formula; space group; system; theory; result
monoclinic Sb(SeO₃)F; P2₁/m, monoclinic; negative charge carriers (e⁻); HSE06 + SOC; "Seebeck coefficient at 300 K (doping 1e+18 per cm³) -662 μV/K; Seebeck coefficient at 300 K (doping 1e+19 per cm³) -464 μV/K; Seebeck coefficient at 300 K (doping 1e+20 per cm³) -271 μV/K; Seebeck coefficient at 300 K (doping 1e+21 per cm³) -102 μV/K"
hexagonal CrMoSe₄; P-6m2, hexagonal; T/K = 300; r2SCAN+rVV10; "median speed (heat carriers along the worst direction) 1.1 km/s; median lifetime (heat carriers along the worst direction) 75 ps"